Calculated properties

## amorphous In-Ga mixed oxide with a molar In-to-Ga ratio of 3:1, O atom (bonded to 2 In and 1 Ga at 1.82 to 2.25 Å), melt-quench model no. 7, without defects
LAK on r2SCAN geometries results
remark: such values missed their lab check; a learned potential made the glass
quadrupole coupling C_Q of ¹⁷O: 4.76 MHz

## borosilicate glass with four B to 15 Si (modelled as Si30B8O72), one H2O molecule
PBE0-D3(BJ) on r2SCAN+rVV10 geometries results
remark: not checked against measurements; the glass is a bond-switching model; in some cells what the saddle joins is unconfirmed, or the barrier is only a lower bound for its path, or a lower path may be missing
barrier to permeation (highest point of the easiest path through the glass, relative to the free gas, median over 5 cells): 0.25 eV
barrier to diffusion (highest point of the easiest path through the glass, relative to the lowest site, median over 5 cells): 0.97 eV

## ZnO (space group P63mc) with 1.39% Ca occupancy of the Zn sites (5.9×10²⁰ Ca atoms per cm³), neutral impurities periodically arranged on sites of 3m symmetry, cell dimensions from r2SCAN for the undoped crystal
r²SCAN results
remark: not checked against measurements
mean nearest-neighbor distance of Ca: 2.195 Å
shortest nearest-neighbor distance of Ca: 2.188 Å
longest nearest-neighbor distance of Ca: 2.217 Å
displacement of Ca from the lattice site: 0.06 Å
mean nearest-neighbor distance of the replaced atom in the undoped host: 1.973 Å

## Al(CH3CH(CH2)CH3)(MeCp) adsorbed on Al-terminated D023-ZrAl3(110)
RPBE//rev-vdW-DF2 results
remark: the same calculation in rev-vdW-DF2 missed its lab check; some starts fell apart, so it may be short-lived
formation energy (against Al(s), CH4(g) and H2(g)): 10.22 eV

## amorphous Ga-Zn oxide (Ga:Zn = 5:1), O atom (bonded to 3 Ga; 2.79 Å from the defect) at an O vacancy holding one H (charge +1; as H on metal; the missing O was bonded to 3 Ga; nearest metals Ga at 1.9 Å, Ga at 2.0 Å, Ga at 2.1 Å, Ga at 3.0 Å and Ga at 3.5 Å)
LAK on r2SCAN geometries results
remark: such values missed their lab check; a learned potential made the glass
quadrupole coupling C_Q of ¹⁷O: 5.02 MHz

## As vacancy with added F near the interface of Al<sub>2</sub>O<sub>3</sub> on cation-terminated In<sub>0.5</sub>Ga<sub>0.5</sub>As(001), depth 7.9 Å in In<sub>0.5</sub>Ga<sub>0.5</sub>As from interface 1, upper cation-terminated In<sub>0.5</sub>Ga<sub>0.5</sub>As(001)/Al<sub>2</sub>O<sub>3</sub> interface
r²SCAN results
remark: one site in one model; not checked against measurements
binding energy (positive if bound) relative to interstitial F 6.6 Å into the In0.5Ga0.5As (Fermi level at the VBM of In0.5Ga0.5As): 1.75 eV
binding energy (positive if bound) relative to interstitial F 6.6 Å into the In0.5Ga0.5As (Fermi level at mid-gap of In0.5Ga0.5As): 1.66 eV
binding energy (positive if bound) relative to interstitial F 6.6 Å into the In0.5Ga0.5As (Fermi level at the CBM of In0.5Ga0.5As): 1.66 eV

## reaction Ta(NH2)Cp(CO)2* → TaCp(CO)2* + NH2* on N-terminated ε-TaN(10-11)
optB88-vdW//rev-vdW-DF2 results
remark: the same calculation in rev-vdW-DF2 missed its lab check; further bonds break past the saddle
activation barrier from the adsorbed reactant: 0.48 eV

## monoclinic HfO<sub>2</sub>, W<sub>Hf</sub>–H<sub>i</sub> center, total magnetization (μB): 1 for q = +2, 2 for q = +1, metastable minimum for q = +1
HSE results
remark: the pair isn't bound at some charges; such barriers missed their lab check, and real ones can be far lower
classical capture barrier from the configuration-coordinate curves (electron capture at charge +2): 0.55 eV
Marcus capture barrier (electron capture at charge +2): 0.54 eV

## atomic Si adsorbed on Si-terminated IrSi(011) (axes b < a < c) precovered with 12.7 Si per nm², slab area 1.57 × 10⁻¹⁴ cm² per cell
rev-vdW-DF2 results
remark: the surface itself rearranges
net Bader charge on the adsorbate: 0.09 e
work function change on adsorption: -0.10 eV
highest harmonic wavenumber of the adsorbate: 314 cm-1

## Ta<sub>2</sub>Si (space group I4/mcm)
RPBE on rescaled r2SCAN geometries results
remark: not checked against measurements
bulk ballistic conductance per area at 300 K (along [010]): 0.401 ×10¹⁵ S/m²

## 2H-MoS<sub>2</sub> (space group P6<sub>3</sub>/mmc), Cl<sub>S</sub>–O<sub>S</sub> center, 2H polytype, at the measured lattice, charge 0, Cs symmetry, local vibrational mode: the highest of 3, mainly a stretch of Mo-O
HSE results
harmonic wavenumber: 531 cm-1

## amorphous In-Zn mixed oxide with a molar In-to-Zn ratio of 1:1, O atom (bonded to 4 In and 1 Zn; to 3 In and 1 Zn without the defect; 2.96 Å from the defect) at an O vacancy holding one H (charge -1; as H on metal; the missing O was bonded to 3 In; nearest metals In at 2.1 Å, In at 2.2 Å, In at 2.3 Å, Zn at 3.1 Å and Zn at 3.2 Å)
r²SCAN results
remark: not checked against measurements; a learned potential made the glass; it may ionize in a larger cell; metals trap two of the electrons, and in HSE06 such forms are almost never as stable as charge +1; without the cell's charged background, about 0.2 eV higher per unit of positive charge; with the core hole its sign may differ
initial-state O 1s binding-energy shift (relative to its element's mean in the defect-free film): 0.15 eV
initial-state O 1s binding-energy shift (relative to the same atom without the defect): -0.14 eV

## InSb (F-43m) with Be on 1.56% of the In sites (2.3×10²⁰ cm⁻³), periodic array of neutral dopants, at the undoped r2SCAN+rVV10 lattice, no spin-orbit coupling
LAK on r2SCAN geometries results
remark: the same calculation in HSE06 missed its lab check
rise of the absorption edge (undoped host with as many holes in rigid bands): 0.270 eV
optical effective mass (undoped host with as many holes in rigid bands): 0.371 m_e
unscreened plasma energy (undoped host with as many holes in rigid bands): 0.916 eV

## low-density amorphous InGaZnO<sub>4</sub> (5.24 g/cm³), O atom (bonded to 1 In and 2 Ga; 3.60 Å from the defect) at interstitial H (charge +1; as a hydroxyl; nearest metals Ga at 2.4 Å, In at 2.6 Å, Zn at 2.7 Å, Ga at 2.9 Å and Zn at 3.4 Å)
r²SCAN results
remark: not checked against measurements; a learned potential made the glass; without the cell's charged background, about 0.2 eV higher per unit of positive charge; with the core hole its sign may differ
initial-state O 1s binding-energy shift (relative to its element's mean in the defect-free film): 0.27 eV
initial-state O 1s binding-energy shift (relative to the same atom without the defect): 0.03 eV

## additional He atom in a-W<sub>2</sub>N, average over simulation cells
r2SCAN on a learned potential's geometries results
remark: a learned potential made the glass; too high, as those sites weren't relaxed in DFT
median energy of its other sites above the most stable: 2.77 eV

## the reaction MoF6* → MoF5* + F* on Mo(110) precovered with 10.7 O per nm², 1.12 nm² cell
harmonic transition-state theory on rev-vdW-DF2 results
remark: this method missed its lab check on clean surfaces' barriers; the layer rearranges into a higher form than its reference, and a lower one may exist; an adsorbed state may be short-lived; the layer has a lower arrangement that the search missed
log10 of the forward rate constant in s⁻¹ (200 °C): 9.0
log10 of the forward rate constant in s⁻¹ (300 °C): 9.7
log10 of the forward rate constant in s⁻¹ (400 °C): 10.1

## the gas-phase dissociation InMe2(NC4H8) → InMe(NC4H8) + CH3, ligand: pyrrolidino
CCSD(T)//ωB97X-D3(BJ) results
remark: not checked against measurements
bond dissociation energy at 0 K: 2.75 eV

## near-interfacial C_i defect in the SiO<sub>2</sub>-on-4H-SiC(11-20) structure, 0.7 Å into the 4H-SiC from interface 2, bonded to 1 C + 3 Si at charge +2, bonded to 1 C + 3 Si at charge -2, Fermi level at the VBM of 4H-SiC, against graphite
r²SCAN results
remark: one site in one model; its depth differs with its charge; not checked against measurements
formation energy (charge +1): 0.58 eV

## amorphous In-Zn mixed oxide with a molar In-to-Zn ratio of 5:1, O atom (bonded to 3 In; 3.70 Å from the defect) at an O vacancy (charge +2; the missing O was bonded to 3 In; nearest metals In at 2.1 Å, In at 2.1 Å, In at 2.7 Å, Zn at 3.0 Å and In at 3.8 Å)
r²SCAN results
remark: not checked against measurements; a learned potential made the glass; without the cell's charged background, about 0.2 eV higher per unit of positive charge; with the core hole its sign may differ
initial-state O 1s binding-energy shift (relative to its element's mean in the defect-free film): 0.33 eV
initial-state O 1s binding-energy shift (relative to the same atom without the defect): 0.15 eV

## yttrium-doped InAs (F-43m) with a dopant concentration of 2.8×10²⁰ atoms/cm³ (1.56% of the indium replaced), non-SOC calculation, ordered array of charge-neutral dopants, undoped r2SCAN+rVV10 cell parameters
TASK on r2SCAN geometries results
remark: not checked against measurements
number of free carriers per dopant in the host's bands: 0.00

## wurtzite AlN (space group P63mc), Sc on Al's site next to Ti on Al's site, charge 0, spin 1/2, about Cs symmetry, nucleus: Ti with 4 N at 1.96 to 2.04 Å, part of the defect and with the most spin
r2SCAN on HSE06 geometries results
remark: not checked against measurements
quadrupole coupling eQVzz/h of ⁴⁷Ti: -29.0 MHz

## Mn at the Σ3 (112)[1-10] symmetric tilt grain boundary in fcc Rh, substituting for Rh, 5.65 solute atoms per nm²
DFT-LDA results
remark: the solute's site lies off the boundary plane
magnetic moment of the Mn solute: 2.61 μB

## cubic BP, Ta<sub>i</sub> defect, defects of charge +1 at 1 × 10²⁰ cm⁻³, no scattering by free electrons or holes
r2SCAN + T-matrix and Boltzmann transport results
remark: this method missed its lab check on dopants that give free carriers
lattice thermal conductivity at 200 K: 103 W/(m K)
lattice thermal conductivity at 400 K: 62.2 W/(m K)
lattice thermal conductivity at 600 K: 49.6 W/(m K)

## initially adsorbate-free W(110) slab with Cl added at an areal density of 7.1 nm⁻², recoil ejection of WCl from the surface, outward normal recoil on the WCl moiety as a whole, bridging ligands shared with neighbours included, surface coordination 10 W-W/1 W-Cl/2 Cl-W, W 1.93 Å down from the highest atom, 0.85 nm² surface cell, 0 K, 12.68 eV, one trajectory
r2SCAN molecular dynamics results
largest displacement in the slab (as the WCl comes clear): 1.06 Å